## Cu2Au5In (I4/mmm)
r²SCAN results
colour CIELAB (L*): 82
colour CIELAB (a*): 11
colour CIELAB (b*): 6
colour CIELAB (C*): 12

## intermetallic Sc₅CuAu₄ (P4/mmm, tetragonal)
r²SCAN results
colour CIELAB (L*): 64
colour CIELAB (a*): 16
colour CIELAB (b*): 8
colour CIELAB (C*): 18

## intermetallic Fe₂Ni (Immm, orthorhombic)
r²SCAN results
colour CIELAB (L*): 81
colour CIELAB (a*): -2
colour CIELAB (b*): 2
colour CIELAB (C*): 3

## intermetallic FeCo₂Zn (P4/mmm, tetragonal)
r²SCAN results
colour CIELAB (L*): 82
colour CIELAB (a*): 1
colour CIELAB (b*): -5
colour CIELAB (C*): 5

## CaRu4P3 (P4/mmm)
r²SCAN results
colour CIELAB (L*): 70
colour CIELAB (a*): 2
colour CIELAB (b*): -7
colour CIELAB (C*): 8

## Cu3Ti-type Cu₃Sn
r²SCAN results
colour CIELAB (L*): 79
colour CIELAB (a*): -3
colour CIELAB (b*): -6
colour CIELAB (C*): 7

## intermetallic Ca₄Cu₂Zn₃ (C2/m, monoclinic)
r²SCAN results
colour CIELAB (L*): 86
colour CIELAB (a*): 3
colour CIELAB (b*): 5
colour CIELAB (C*): 6

## intermetallic Zr₂Ni₆Zn (P3̄m1, trigonal)
r²SCAN results
colour CIELAB (L*): 83
colour CIELAB (a*): -2
colour CIELAB (b*): 5
colour CIELAB (C*): 5

## lanthanum nickel arsenide LaNiAs₂ (I4̄m2, tetragonal)
r²SCAN results
colour CIELAB (L*): 74
colour CIELAB (a*): -5
colour CIELAB (b*): 7
colour CIELAB (C*): 8

## intermetallic ScCu₂Sn₂ (I4/mmm, tetragonal)
r²SCAN results
colour CIELAB (L*): 77
colour CIELAB (a*): 4
colour CIELAB (b*): 3
colour CIELAB (C*): 5

## intermetallic Sr₂MgGa₃Al₄ (P4̄m2, tetragonal)
r²SCAN results
colour CIELAB (L*): 81
colour CIELAB (a*): 2
colour CIELAB (b*): -2
colour CIELAB (C*): 3

## TaRuRhGa (I-4m2)
r²SCAN results
colour CIELAB (L*): 76
colour CIELAB (a*): 0.00
colour CIELAB (b*): -3
colour CIELAB (C*): 3